Relaxed structures from a DFT study of Cl on C's site at the Si core of the basal 30° Shockley partial in SiC (P63mc)

They can include metastable forms and reference structures, such as a clean host or a free molecule. Learned potentials proposed many of the starting structures, and made any amorphous part.

The defect in the dipole's cell (C447ClSi448, charge +1), relaxed in r2SCAN:
896
Lattice="19.1785 -20.1684 -0.681 18.2296 20.1684 0.7312 0 0 12.3107" pbc="T T T"
Si 11.869 0.266 0.047
Si 20.818 -2.19 0.133
C 15.394 -0.325 0.088
C 17.268 -17.964 0.193
Si 20.834 -17.357 0.197
C 20.899 -5.362 0.244
Si 19.102 -4.718 0.227
C 19.054 -2.828 0.159
C 24.434 -2.796 0.186
Si 15.488 -2.212 0.193
Si 26.212 -2.132 0.197
C 15.549 -15.438 0.286
C 20.888 -15.446 0.253
Si 19.081 -14.863 0.26
C 19.121 -12.952 0.295
C 24.51 -12.933 0.319
Si 20.926 -12.71 0.296
Si 15.581 -12.285 0.321
C 15.581 -10.399 0.327
Cl 20.933 -10.424 0.289
Si 17.349 -9.769 0.295
Si 23.076 -9.645 0.337
C 17.359 -7.874 0.28
C 22.732 -7.844 0.321
Si 15.57 -7.256 0.295
Si 20.913 -7.251 0.274
C 15.558 -5.37 0.27
Si 13.775 -4.752 0.31
Si 24.481 -4.686 0.279
C 13.74 -2.859 0.275
Si 10.249 -2.318 0.336
C 13.804 -12.903 0.364
C 10.253 -10.39 0.426
C 26.308 -10.404 0.39
Si 12.031 -9.774 0.373
C 12.029 -7.891 0.355
Si 10.248 -7.285 0.416
Si 26.299 -7.204 0.394
C 10.247 -5.413 0.421
C 26.285 -5.296 0.36
Si 28.093 -9.768 0.454
C 28.074 -7.855 0.479
Si 8.477 -4.786 0.495
Si 29.899 -4.698 0.545
C 8.486 -2.908 0.535
C 31.675 -5.351 0.598
C 29.941 -2.801 0.605
Si 8.669 0.244 0.591
C 3.219 -2.848 0.666
Si 4.998 -2.227 0.65
Si 31.755 -2.193 0.691
C 5.074 -0.332 0.749
C 31.88 -0.299 0.838
Si 3.325 0.301 0.778
Si 35.419 0.313 0.838
Si 30.142 0.344 0.911
C 3.427 2.196 0.875
Si 7.056 2.779 0.939
C 8.85 2.112 0.99
C 30.202 2.242 1.025
Si 33.735 2.84 0.962
C 7.095 4.681 0.998
Si 5.313 5.324 0.967
Si 7.129 7.856 1.045
Si 28.479 2.973 1.142
Si 10.702 5.296 1.124
Si 32.013 5.375 1.069
C 10.694 7.211 1.126
C 28.49 4.828 1.162
Si 26.709 5.422 1.24
C 26.706 7.298 1.231
Si 12.478 7.853 1.208
Si 28.485 7.906 1.171
C 12.47 9.753 1.218
Si 24.924 10.399 1.227
C 24.927 12.28 1.222
Si 12.478 12.923 1.25
C 24.998 2.254 1.315
C 12.499 4.684 1.26
C 23.182 4.754 1.322
Si 16.079 5.351 1.328
Si 21.404 5.374 1.343
C 16.054 7.246 1.284
C 21.384 7.265 1.309
Si 17.83 7.876 1.305
Si 23.153 7.897 1.284
C 17.819 9.765 1.293
C 23.148 9.776 1.265
Si 14.254 10.389 1.263
Si 19.598 10.398 1.292
C 14.256 12.29 1.283
C 19.604 12.291 1.3
Si 17.829 12.913 1.309
Si 23.157 12.907 1.269
C 17.853 14.803 1.34
C 23.173 14.79 1.3
Si 16.082 15.435 1.339
Si 21.41 15.427 1.337
Si 25.074 0.356 1.437
C 14.341 2.192 1.423
C 19.707 2.219 1.428
Si 12.526 2.786 1.355
Si 17.918 2.84 1.427
Si 23.224 2.868 1.371
C 17.866 4.727 1.359
C 16.132 17.331 1.401
Si 17.922 17.957 1.418
C 23.343 -0.294 1.526
Si 19.807 0.326 1.534
C 18.001 19.854 1.496
C 18.059 -0.318 1.574
Si 14.452 0.302 1.601
C 19.929 -17.967 1.723
Si 18.16 -17.346 1.744
C 16.392 -2.84 1.731
C 21.731 -2.819 1.694
Si 18.149 -2.203 1.686
Si 23.503 -2.175 1.69
C 12.663 -0.35 1.694
C 18.208 -15.454 1.801
Si 21.811 -14.873 1.83
Si 16.436 -14.812 1.825
Si 18.241 -12.304 1.847
C 14.689 -7.878 1.845
C 20.02 -7.854 1.841
Si 18.215 -7.227 1.814
C 18.221 -5.353 1.78
C 23.587 -5.323 1.823
Si 16.432 -4.729 1.791
Si 21.784 -4.708 1.775
C 27.209 -2.719 1.817
Si 12.826 -2.232 1.807
C 21.836 -12.952 1.857
C 16.469 -12.915 1.854
Si 12.919 -12.274 1.912
Si 23.63 -12.312 1.858
C 12.919 -10.397 1.905
C 18.231 -10.407 1.851
C 23.648 -10.404 1.9
Si 14.687 -9.768 1.863
Si 25.448 -9.755 1.937
C 25.399 -7.844 1.927
Si 12.905 -7.264 1.881
Si 23.619 -7.201 1.885
C 12.891 -5.377 1.866
Si 11.11 -4.757 1.943
Si 27.198 -4.649 1.906
Si 9.359 -9.774 1.973
C 9.359 -7.898 1.961
Si 7.586 -7.277 2.021
Si 28.975 -7.221 2.037
C 7.596 -5.401 2.045
C 11.066 -2.831 1.95
Si 19.864 -9.653 2.144
C 28.979 -5.317 2.053
Si 5.837 -4.753 2.105
Si 7.665 -2.262 2.117
Si 29.055 -2.157 2.145
Si 32.584 -4.723 2.161
C 5.875 -2.858 2.164
C 32.632 -2.827 2.229
Si 2.347 -2.215 2.216
C 7.828 -0.37 2.195
Si 34.431 -2.205 2.267
C 2.419 -0.319 2.294
Si 0.665 0.307 2.317
Si 6.028 0.278 2.278
Si 27.636 0.552 2.347
C 34.52 -0.31 2.367
Si 32.761 0.326 2.403
C 6.13 2.167 2.446
Si 4.351 2.8 2.433
C 29.274 -0.293 2.455
C 32.844 2.217 2.497
C 4.407 4.698 2.493
Si 9.784 2.725 2.621
Si 31.09 2.86 2.566
C 9.794 4.645 2.627
C 31.123 4.75 2.614
Si 8.008 5.305 2.563
C 8.014 7.22 2.59
C 27.62 2.37 2.705
Si 29.367 5.419 2.694
C 29.374 7.296 2.703
Si 9.802 7.849 2.656
C 9.798 9.755 2.685
Si 11.58 10.393 2.748
Si 25.852 2.92 2.824
C 25.827 4.792 2.797
Si 13.398 5.329 2.801
Si 24.054 5.399 2.844
C 13.378 7.231 2.762
C 24.042 7.283 2.82
Si 15.158 7.866 2.812
Si 20.494 7.885 2.846
Si 25.815 7.904 2.776
C 15.147 9.759 2.808
C 20.486 9.77 2.83
C 25.812 9.777 2.757
Si 16.929 10.393 2.829
Si 22.261 10.402 2.809
C 11.575 12.3 2.774
C 16.933 12.29 2.843
C 22.267 12.29 2.811
Si 15.156 12.914 2.832
Si 20.495 12.913 2.839
C 11.608 2.136 2.897
C 22.357 2.232 2.93
C 15.193 4.714 2.868
C 20.528 4.738 2.893
Si 18.746 5.362 2.89
C 18.722 7.256 2.85
C 15.179 14.806 2.863
C 20.516 14.799 2.87
Si 18.749 15.432 2.888
C 18.795 17.326 2.946
C 26.056 -0.244 2.99
Si 22.447 0.34 3.046
C 17.038 2.208 2.975
Si 15.24 2.826 2.951
Si 20.577 2.851 2.952
C 15.403 -0.331 3.132
C 20.7 -0.307 3.092
Si 17.149 0.314 3.088
C 19.05 -2.828 3.239
Si 20.815 -2.191 3.213
C 17.266 -17.964 3.272
Si 20.834 -17.353 3.278
C 20.885 -15.459 3.339
Si 19.109 -14.822 3.343
C 15.559 -5.371 3.345
C 20.898 -5.34 3.323
Si 19.1 -4.718 3.311
C 13.741 -2.864 3.332
C 24.451 -2.781 3.263
Si 15.489 -2.218 3.258
Si 26.24 -2.112 3.281
Si 11.792 0.255 3.296
C 15.55 -15.437 3.364
C 13.802 -12.905 3.441
C 19.14 -12.92 3.371
C 24.506 -12.927 3.398
Si 15.576 -12.29 3.404
Si 20.919 -12.306 3.389
C 15.573 -10.404 3.401
C 20.941 -10.406 3.41
Si 12.026 -9.774 3.449
Si 17.331 -9.765 3.402
Si 22.726 -9.751 3.422
C 12.028 -7.892 3.431
C 17.352 -7.874 3.36
C 22.708 -7.855 3.398
Si 15.567 -7.254 3.376
Si 20.927 -7.215 3.385
C 26.287 -5.295 3.437
Si 13.777 -4.754 3.383
Si 24.487 -4.678 3.361
C 10.249 -10.389 3.503
C 26.308 -10.406 3.478
Si 28.091 -9.766 3.537
Si 10.247 -7.286 3.484
Si 26.3 -7.203 3.478
C 10.245 -5.415 3.491
C 28.075 -7.854 3.558
Si 8.474 -4.792 3.584
Si 29.898 -4.698 3.628
C 8.473 -2.918 3.646
Si 10.228 -2.317 3.597
C 31.675 -5.351 3.676
C 3.22 -2.847 3.738
C 29.937 -2.803 3.695
Si 4.999 -2.226 3.72
Si 31.75 -2.188 3.776
C 5.083 -0.33 3.792
Si 3.329 0.302 3.836
Si 8.595 0.26 3.841
C 31.86 -0.295 3.934
Si 35.42 0.313 3.918
Si 30.102 0.352 4.006
C 3.428 2.195 3.95
Si 7.04 2.796 4.026
Si 33.736 2.841 4.04
C 8.815 2.137 4.087
C 30.204 2.24 4.109
C 7.087 4.692 4.079
Si 5.31 5.334 4.053
Si 32.013 5.373 4.147
Si 7.125 7.856 4.126
C 10.219 -0.507 4.16
Si 28.474 2.929 4.228
C 28.485 4.803 4.244
Si 10.704 5.296 4.199
C 10.695 7.211 4.203
Si 28.483 7.907 4.249
C 12.505 4.688 4.331
Si 26.71 5.416 4.318
C 26.707 7.295 4.309
Si 12.479 7.852 4.285
C 12.471 9.753 4.296
C 23.148 9.776 4.342
Si 14.255 10.389 4.341
Si 24.924 10.4 4.304
C 24.927 12.281 4.299
Si 12.478 12.923 4.328
Si 23.157 12.907 4.345
C 24.999 2.264 4.389
Si 12.539 2.796 4.426
Si 23.225 2.869 4.446
C 17.865 4.726 4.437
C 23.182 4.755 4.399
Si 16.078 5.349 4.406
Si 21.405 5.375 4.42
C 16.053 7.245 4.362
C 21.383 7.266 4.387
Si 17.83 7.876 4.383
Si 23.153 7.897 4.361
C 17.819 9.765 4.37
Si 19.598 10.398 4.37
C 14.256 12.29 4.361
C 19.604 12.291 4.378
Si 17.829 12.913 4.387
C 17.853 14.802 4.418
C 23.173 14.791 4.373
Si 16.083 15.435 4.417
Si 21.41 15.428 4.412
Si 25.114 0.374 4.497
C 14.358 2.193 4.495
C 19.704 2.218 4.506
Si 17.916 2.838 4.505
C 16.133 17.33 4.478
Si 17.922 17.957 4.496
C 23.364 -0.284 4.587
Si 19.797 0.325 4.614
C 18.002 19.853 4.576
C 18.041 -0.316 4.655
Si 14.537 0.3 4.663
C 19.931 -17.97 4.801
Si 18.164 -17.339 4.819
C 16.382 -2.839 4.81
C 21.736 -2.81 4.768
Si 18.141 -2.202 4.764
Si 23.508 -2.164 4.762
C 12.847 -0.365 4.751
C 18.213 -15.446 4.873
Si 16.441 -14.809 4.903
Si 21.792 -14.82 4.886
C 16.467 -12.913 4.932
C 21.819 -12.917 4.913
Si 18.244 -12.292 4.922
Si 23.608 -12.294 4.935
C 18.252 -10.401 4.913
Si 14.685 -9.774 4.946
C 14.697 -7.891 4.922
C 20.028 -7.866 4.904
Si 18.237 -7.246 4.899
Si 23.607 -7.221 4.947
C 12.924 -5.417 4.943
C 18.22 -5.36 4.858
C 23.586 -5.329 4.894
Si 16.431 -4.732 4.871
Si 21.789 -4.699 4.854
C 27.2 -2.728 4.898
Si 12.872 -2.259 4.881
Si 12.917 -12.274 4.99
C 12.915 -10.396 4.981
C 23.614 -10.394 4.954
Si 20.028 -9.762 4.961
Si 25.403 -9.756 5.001
C 9.361 -7.89 5.039
C 25.394 -7.844 5
Si 12.921 -7.284 4.96
Si 11.15 -4.837 5.017
Si 27.195 -4.652 4.985
C 11.166 -3.007 5.02
Si 9.359 -9.771 5.051
Si 7.585 -7.279 5.1
Si 28.974 -7.223 5.116
C 7.588 -5.406 5.125
C 28.977 -5.32 5.132
Si 5.827 -4.758 5.183
Si 32.586 -4.725 5.238
C 5.843 -2.872 5.243
Si 7.601 -2.253 5.199
Si 29.025 -2.146 5.224
C 32.637 -2.829 5.304
Si 2.354 -2.215 5.294
Si 34.434 -2.205 5.344
C 7.615 -0.359 5.295
C 2.437 -0.318 5.371
C 34.526 -0.31 5.442
Si 0.673 0.307 5.395
Si 5.929 0.298 5.369
C 29.162 -0.262 5.516
Si 32.773 0.328 5.472
C 6.102 2.186 5.526
Si 4.335 2.824 5.513
C 32.847 2.218 5.574
Si 31.094 2.863 5.64
C 4.39 4.717 5.569
Si 8.009 5.307 5.641
Si 9.803 2.738 5.689
C 9.8 4.652 5.704
C 31.124 4.751 5.691
C 8.014 7.22 5.668
Si 9.801 7.848 5.734
C 27.591 2.374 5.778
Si 29.368 5.421 5.763
C 13.377 7.229 5.841
C 29.373 7.297 5.776
C 9.798 9.754 5.762
C 25.812 9.779 5.835
Si 11.58 10.392 5.826
C 10.245 -0.515 5.899
Si 25.837 2.931 5.899
C 15.191 4.714 5.949
C 25.821 4.799 5.877
Si 13.396 5.326 5.882
Si 24.05 5.402 5.922
C 18.722 7.256 5.928
C 24.04 7.285 5.898
Si 15.157 7.865 5.89
Si 20.494 7.885 5.924
Si 25.815 7.905 5.853
C 15.147 9.758 5.885
C 20.486 9.77 5.907
Si 16.929 10.393 5.907
Si 22.262 10.402 5.887
C 11.575 12.3 5.852
C 16.934 12.289 5.921
C 22.268 12.291 5.888
Si 15.156 12.913 5.909
Si 20.496 12.913 5.917
C 15.18 14.805 5.941
C 20.518 14.8 5.948
C 25.949 -0.282 6.046
C 11.639 2.155 5.957
C 22.361 2.233 6.007
Si 15.237 2.825 6.031
Si 20.579 2.85 6.029
C 20.529 4.737 5.971
Si 18.747 5.362 5.967
Si 18.751 15.433 5.966
C 18.798 17.328 6.024
Si 22.458 0.341 6.113
Si 27.591 0.556 6.141
C 17.036 2.209 6.057
C 15.395 -0.327 6.242
C 20.708 -0.305 6.165
Si 11.869 0.266 6.202
Si 17.145 0.316 6.186
C 17.267 -17.961 6.348
C 19.052 -2.827 6.312
C 24.434 -2.795 6.341
Si 15.489 -2.214 6.348
Si 20.817 -2.189 6.287
Si 20.834 -17.344 6.352
C 20.887 -15.452 6.406
C 15.549 -15.438 6.44
Si 19.113 -14.816 6.416
C 19.144 -12.923 6.444
Si 17.345 -9.782 6.449
C 17.354 -7.883 6.436
Si 20.922 -7.225 6.437
C 15.559 -5.373 6.425
C 20.901 -5.337 6.392
Si 19.104 -4.719 6.383
Si 24.479 -4.689 6.435
C 13.741 -2.86 6.43
Si 26.211 -2.132 6.353
C 13.8 -12.904 6.518
C 24.504 -12.926 6.473
Si 15.577 -12.287 6.482
Si 20.921 -12.286 6.455
C 15.571 -10.402 6.473
C 20.927 -10.394 6.47
C 26.297 -10.404 6.542
Si 12.025 -9.774 6.529
Si 22.709 -9.757 6.488
C 12.026 -7.891 6.509
C 22.707 -7.855 6.474
Si 15.574 -7.258 6.452
C 26.284 -5.296 6.515
Si 13.777 -4.753 6.466
Si 10.248 -2.318 6.492
C 10.249 -10.39 6.581
Si 28.082 -9.767 6.608
C 28.072 -7.855 6.634
Si 10.247 -7.285 6.571
Si 26.293 -7.207 6.55
C 10.246 -5.413 6.576
Si 8.476 -4.785 6.65
Si 29.9 -4.697 6.7
C 8.485 -2.907 6.69
Si 8.668 0.246 6.747
C 31.676 -5.351 6.753
C 3.219 -2.848 6.822
C 29.941 -2.801 6.76
Si 4.998 -2.226 6.806
Si 31.755 -2.193 6.846
C 5.073 -0.33 6.904
Si 3.325 0.305 6.933
C 31.88 -0.299 6.993
Si 35.419 0.315 6.994
C 3.425 2.197 7.03
Si 30.142 0.344 7.066
C 8.849 2.114 7.146
Si 7.053 2.783 7.095
Si 33.736 2.842 7.117
Si 5.308 5.336 7.123
C 30.201 2.242 7.181
C 7.092 4.683 7.154
Si 32.013 5.374 7.224
Si 7.117 7.86 7.199
Si 28.479 2.973 7.297
C 28.489 4.828 7.318
Si 10.703 5.295 7.279
C 10.694 7.211 7.282
Si 28.483 7.905 7.327
C 12.5 4.684 7.415
Si 26.708 5.422 7.395
C 16.054 7.246 7.44
C 26.705 7.298 7.386
Si 12.478 7.852 7.363
Si 23.153 7.897 7.44
C 12.471 9.753 7.373
C 17.82 9.765 7.448
C 23.148 9.776 7.421
Si 14.255 10.389 7.418
Si 19.598 10.398 7.448
Si 24.924 10.399 7.382
C 14.257 12.29 7.438
C 24.927 12.28 7.378
Si 12.478 12.923 7.405
Si 23.157 12.907 7.425
C 24.999 2.255 7.47
Si 12.526 2.786 7.51
Si 23.224 2.868 7.527
C 17.866 4.727 7.514
C 23.182 4.754 7.477
Si 16.079 5.351 7.484
Si 21.404 5.374 7.498
C 21.384 7.265 7.465
Si 17.83 7.876 7.46
C 19.604 12.291 7.455
Si 17.829 12.913 7.464
C 17.853 14.803 7.495
C 23.173 14.79 7.456
Si 16.082 15.435 7.495
Si 21.41 15.427 7.493
Si 25.075 0.357 7.592
C 14.342 2.192 7.578
C 19.707 2.219 7.583
Si 17.919 2.84 7.582
C 16.132 17.331 7.556
Si 17.921 17.958 7.573
C 18.059 -0.317 7.729
C 23.344 -0.292 7.681
Si 19.807 0.326 7.69
C 18.001 19.853 7.652
C 21.732 -2.811 7.848
Si 18.148 -2.202 7.839
Si 23.503 -2.172 7.843
C 12.662 -0.349 7.849
Si 14.452 0.301 7.755
C 19.928 -17.968 7.875
Si 18.164 -17.336 7.895
C 18.213 -15.444 7.949
Si 21.796 -14.824 7.947
C 18.222 -5.356 7.932
Si 16.435 -4.732 7.946
Si 21.787 -4.699 7.924
C 16.392 -2.84 7.886
Si 16.439 -14.81 7.98
C 16.463 -12.921 8.01
C 21.823 -12.927 7.983
Si 18.237 -12.296 7.976
Si 23.606 -12.291 8.01
C 18.228 -10.43 7.952
C 23.622 -10.392 8.023
Si 14.687 -9.769 8.019
Si 19.992 -9.748 8.022
C 14.684 -7.877 7.997
C 20.032 -7.85 7.965
Si 12.905 -7.264 8.035
Si 18.24 -7.245 7.968
Si 23.603 -7.223 8.014
C 12.889 -5.377 8.021
C 23.584 -5.329 7.975
C 27.209 -2.718 7.972
Si 12.826 -2.231 7.962
Si 12.918 -12.274 8.068
C 12.915 -10.397 8.057
Si 9.359 -9.774 8.129
Si 25.403 -9.756 8.065
C 9.359 -7.898 8.116
C 25.393 -7.845 8.077
Si 11.109 -4.757 8.098
Si 27.197 -4.649 8.059
C 11.065 -2.83 8.105
Si 7.586 -7.277 8.177
Si 28.974 -7.222 8.19
C 7.596 -5.401 8.2
C 28.979 -5.317 8.207
Si 5.837 -4.752 8.26
Si 32.584 -4.723 8.316
C 5.875 -2.858 8.319
Si 7.664 -2.261 8.272
Si 29.054 -2.157 8.3
C 32.632 -2.826 8.384
Si 2.347 -2.215 8.371
Si 34.431 -2.205 8.422
C 7.827 -0.369 8.35
C 2.419 -0.318 8.449
Si 6.027 0.282 8.432
C 34.52 -0.31 8.521
Si 0.665 0.309 8.472
Si 27.636 0.552 8.503
C 29.274 -0.293 8.611
Si 32.761 0.326 8.558
C 6.127 2.171 8.601
Si 4.346 2.812 8.585
C 4.397 4.708 8.644
C 32.843 2.216 8.651
Si 31.09 2.86 8.721
Si 8.007 5.306 8.716
C 8.012 7.22 8.742
Si 9.784 2.725 8.776
C 9.794 4.645 8.782
C 31.123 4.749 8.769
Si 29.367 5.419 8.849
Si 9.8 7.848 8.81
C 9.796 9.754 8.835
C 27.62 2.37 8.86
C 13.378 7.231 8.917
C 29.373 7.296 8.858
Si 25.815 7.904 8.932
C 25.812 9.777 8.913
Si 11.579 10.392 8.901
C 11.574 12.3 8.928
Si 25.852 2.92 8.98
C 15.193 4.714 9.023
C 20.528 4.738 9.049
C 25.827 4.792 8.953
Si 13.398 5.329 8.956
Si 18.746 5.362 9.046
Si 24.054 5.399 9
C 18.722 7.256 9.006
C 24.042 7.283 8.976
Si 15.158 7.866 8.967
Si 20.494 7.885 9.002
C 15.148 9.758 8.963
C 20.486 9.77 8.985
Si 16.929 10.393 8.985
Si 22.262 10.402 8.965
C 16.934 12.29 8.998
C 22.267 12.29 8.966
Si 15.156 12.914 8.987
Si 20.496 12.913 8.995
C 15.179 14.806 9.018
C 20.516 14.799 9.026
Si 18.749 15.432 9.044
C 26.055 -0.245 9.145
C 11.608 2.136 9.052
C 17.038 2.209 9.131
C 22.357 2.233 9.085
Si 15.24 2.826 9.106
Si 20.577 2.851 9.108
C 18.795 17.326 9.102
C 20.7 -0.306 9.248
Si 17.149 0.315 9.244
Si 22.447 0.341 9.201
C 15.403 -0.33 9.286
C 17.267 -17.964 9.423
Si 20.834 -17.351 9.423
C 19.049 -2.824 9.392
C 24.45 -2.781 9.416
Si 15.488 -2.216 9.412
Si 20.815 -2.19 9.367
Si 26.239 -2.112 9.436
C 20.886 -15.458 9.475
C 15.548 -15.442 9.516
Si 19.11 -14.816 9.489
C 19.141 -12.917 9.523
Si 20.929 -12.302 9.513
C 15.58 -10.398 9.542
C 20.987 -10.439 9.505
Si 17.381 -9.76 9.505
Si 22.722 -9.762 9.548
C 17.341 -7.862 9.509
Si 15.565 -7.25 9.525
Si 20.921 -7.202 9.492
C 15.555 -5.364 9.499
C 20.9 -5.328 9.469
Si 13.775 -4.751 9.537
Si 19.1 -4.714 9.457
Si 24.486 -4.679 9.506
C 13.739 -2.862 9.487
Si 11.792 0.255 9.451
C 13.803 -12.904 9.596
C 24.503 -12.926 9.55
Si 15.578 -12.281 9.551
C 26.306 -10.405 9.611
Si 12.03 -9.775 9.605
C 12.029 -7.892 9.587
C 22.705 -7.858 9.552
Si 10.249 -7.287 9.64
Si 26.298 -7.204 9.619
C 10.245 -5.415 9.646
C 26.287 -5.295 9.59
C 10.252 -10.389 9.66
Si 28.089 -9.766 9.682
C 28.074 -7.854 9.71
Si 8.474 -4.792 9.739
C 31.674 -5.351 9.831
Si 29.898 -4.699 9.782
C 8.473 -2.918 9.801
C 29.937 -2.803 9.85
Si 10.228 -2.317 9.752
C 3.22 -2.847 9.893
Si 4.999 -2.226 9.875
Si 31.75 -2.188 9.931
C 5.083 -0.331 9.947
Si 3.329 0.303 9.989
Si 8.595 0.26 9.996
C 31.86 -0.295 10.089
Si 35.421 0.314 10.071
C 3.429 2.195 10.104
Si 30.102 0.353 10.161
C 8.814 2.137 10.242
Si 7.04 2.797 10.179
Si 33.735 2.84 10.193
C 7.086 4.692 10.232
Si 5.308 5.336 10.195
C 10.219 -0.507 10.315
C 30.204 2.24 10.265
Si 32.014 5.374 10.301
Si 7.122 7.857 10.274
Si 28.474 2.929 10.384
C 28.485 4.803 10.4
Si 10.704 5.296 10.353
C 10.694 7.211 10.357
Si 12.479 7.852 10.44
Si 28.484 7.907 10.405
C 12.47 9.753 10.45
Si 19.698 -9.558 10.486
C 24.998 2.263 10.545
C 12.505 4.688 10.486
Si 26.711 5.416 10.474
C 16.053 7.245 10.518
C 21.384 7.266 10.542
C 26.707 7.295 10.464
Si 17.83 7.876 10.538
Si 23.153 7.897 10.517
C 17.819 9.765 10.526
C 23.148 9.777 10.498
Si 14.254 10.389 10.495
Si 19.598 10.398 10.526
Si 24.924 10.4 10.459
C 14.256 12.29 10.516
C 19.604 12.291 10.533
C 24.927 12.281 10.454
Si 12.478 12.923 10.482
Si 17.829 12.913 10.542
Si 23.158 12.907 10.5
C 23.173 14.791 10.529
Si 12.539 2.796 10.581
Si 23.224 2.869 10.602
C 17.865 4.726 10.592
C 23.182 4.755 10.554
Si 16.078 5.349 10.562
Si 21.405 5.375 10.575
C 17.853 14.802 10.573
Si 16.083 15.435 10.573
Si 21.41 15.428 10.568
C 16.133 17.33 10.633
C 23.364 -0.285 10.742
Si 25.114 0.373 10.652
C 14.358 2.193 10.65
C 19.704 2.218 10.662
Si 17.916 2.838 10.661
Si 17.922 17.958 10.651
C 18.002 19.854 10.73
C 18.041 -0.315 10.811
Si 14.536 0.301 10.818
Si 19.797 0.325 10.769
C 21.735 -2.814 10.927
Si 18.141 -2.202 10.918
Si 23.508 -2.167 10.917
C 12.847 -0.364 10.906
C 19.932 -17.967 10.953
Si 18.161 -17.346 10.969
C 18.208 -15.454 11.02
Si 21.805 -14.867 11.007
C 20.016 -7.828 11.035
Si 18.216 -7.212 11.037
C 18.212 -5.339 11.012
C 23.587 -5.324 11.048
Si 16.424 -4.722 11.023
Si 21.786 -4.705 11.005
C 16.379 -2.832 10.965
Si 12.871 -2.258 11.036
Si 16.433 -14.812 11.053
C 21.834 -12.955 11.051
C 16.463 -12.922 11.085
Si 12.92 -12.272 11.144
Si 18.233 -12.301 11.059
Si 23.624 -12.308 11.087
C 12.924 -10.395 11.138
C 18.193 -10.44 11.088
C 23.646 -10.401 11.093
Si 14.701 -9.775 11.089
Si 25.446 -9.753 11.138
C 14.699 -7.89 11.077
Si 12.923 -7.284 11.114
Si 23.616 -7.205 11.07
C 12.924 -5.416 11.098
Si 27.195 -4.653 11.137
C 27.2 -2.729 11.053
Si 9.361 -9.771 11.207
C 9.362 -7.89 11.194
C 25.399 -7.843 11.152
Si 11.15 -4.837 11.172
C 11.166 -3.008 11.175
Si 7.586 -7.279 11.256
Si 28.974 -7.223 11.268
C 7.588 -5.406 11.28
C 28.976 -5.321 11.286
Si 5.827 -4.759 11.338
Si 32.585 -4.725 11.393
C 5.843 -2.872 11.398
Si 7.602 -2.255 11.354
Si 2.354 -2.215 11.449
Si 29.025 -2.146 11.379
C 32.637 -2.829 11.459
Si 34.434 -2.205 11.499
C 7.616 -0.361 11.45
C 2.438 -0.318 11.525
Si 0.674 0.306 11.549
Si 5.931 0.295 11.523
C 34.526 -0.31 11.596
Si 32.773 0.327 11.627
C 29.162 -0.262 11.672
C 6.106 2.182 11.681
C 32.847 2.217 11.729
Si 4.34 2.813 11.665
C 4.399 4.706 11.721
Si 9.803 2.738 11.843
Si 31.095 2.863 11.796
C 31.125 4.751 11.846
Si 8.009 5.306 11.793
C 8.013 7.22 11.82
C 27.591 2.373 11.933
C 9.8 4.652 11.859
Si 29.369 5.422 11.918
C 29.375 7.297 11.932
Si 9.802 7.848 11.888
C 9.797 9.755 11.913
C 25.821 4.799 12.032
Si 13.396 5.326 12.037
C 13.376 7.229 11.996
Si 15.157 7.865 12.045
Si 25.816 7.905 12.009
C 15.147 9.758 12.041
C 25.813 9.78 11.99
Si 11.58 10.393 11.979
Si 22.262 10.402 12.042
C 11.574 12.3 12.007
C 22.268 12.291 12.044
C 10.245 -0.515 12.054
C 11.639 2.155 12.112
Si 25.837 2.931 12.054
C 15.191 4.714 12.104
C 20.529 4.737 12.126
Si 18.747 5.362 12.123
Si 24.051 5.402 12.077
C 18.722 7.256 12.083
C 24.041 7.285 12.054
Si 20.494 7.885 12.079
C 20.486 9.77 12.063
Si 16.928 10.393 12.062
C 16.933 12.289 12.076
Si 15.156 12.913 12.064
Si 20.496 12.913 12.072
C 15.18 14.805 12.096
C 20.518 14.801 12.103
Si 18.751 15.433 12.121
C 25.948 -0.283 12.202
C 17.036 2.209 12.213
C 22.36 2.232 12.162
Si 15.236 2.825 12.187
Si 20.579 2.85 12.185
C 18.798 17.328 12.179
C 20.708 -0.307 12.321
Si 17.145 0.316 12.342
Si 22.458 0.34 12.269
Si 27.591 0.556 12.297
